Calculated properties

At the PBE level, the rhenium molybdenum oxide ReMoO5 (No. 9) (under biaxial strain of -1% in the (100) plane) shows a density of states within about 0.4 eV of the Fermi level of 0.366 states/eV per atom, an energy relative to the unstrained cell of 2.347 meV/atom and a mean in-plane stress, positive in tension of -2.756 GPa.

According to PBEsol, cubic perovskite LaAlO3 (-1.5% strain applied along the [110] axis) has an energy relative to the unstrained cell of 2.892 meV/atom and a uniaxial stress, positive in tension of -5.559 GPa.

According to PBEsol, bcc V (biaxially strained by +1.5% in the (110) plane, cell otherwise fixed) has a density of states within about 0.2 eV of the Fermi level of 1.766 states/eV per atom, a mean Fermi velocity of 3.950 10⁵ m/s, an energy relative to the unstrained cell of 7.063 meV/atom and a mean in-plane stress, positive in tension of 5.919 GPa.

According to GW (G₀W₀@PBE), the tin sulfide SnS2 (No. 122) has a theoretical band gap of 2.9 eV. Experiment gives SnS2 (hexagonal, P-3m1) a band gap of 2.3 eV.

At the vdW-DF-C09 level, Sr2SnZrO6 (Amm2) (at 2 GPa) shows a theoretical band gap of 2.2 eV.

According to r2SCAN, the silver copper selenide AgCu3Se2 (No. 166) has a lattice constant a of 4.093 Å, a lattice constant c of 20.95 Å, a density of 7.482 g/cm³ and a mean distance to the nearest neighbour of 2.548 Å.

According to PBE, SrReSbBi (No. 139) has a density of states within about 0.2 eV of the Fermi level of 0.671 states/eV per atom.

According to PET-OMAD-S (machine-learned potential), intermetallic Ta2WMo2 (No. 69) (-0.8% strain applied along the [001] axis) has an energy relative to the unstrained cell of 0.613 meV/atom and a uniaxial stress, positive in tension of -1.550 GPa.

At the rigid-ion Morse (force field) level, the magnesium zinc oxide MgZn2O3 (No. 119) (under biaxial strain of -2.4% in the (001) plane) shows a lowest optical phonon at the zone centre (negative if imaginary) of 128.6 cm⁻¹.

According to PBEsol, Mg10TlIn (C2) (-3.6% biaxial strain in the (001) plane, other dimensions held) has a density of states within about 0.4 eV of the Fermi level of 0.368 states/eV per atom, an energy relative to the unstrained cell of 19.40 meV/atom and a mean in-plane stress, positive in tension of -4.160 GPa.

At the bond-order (force field) level, Cd2SeTe (No. 160) shows a volume of 31 Å³/atom.

According to PET-OMAD-S (machine-learned potential), CaHgGeSb2 (No. 187) (under biaxial strain of -1.6% in the (0001) plane) (remark: doubtful: it relaxed to a cell whose proportions differ from the given one's by over 8%) has an energy relative to the unstrained cell of 3.825 meV/atom and a mean in-plane stress, positive in tension of -0.884 GPa.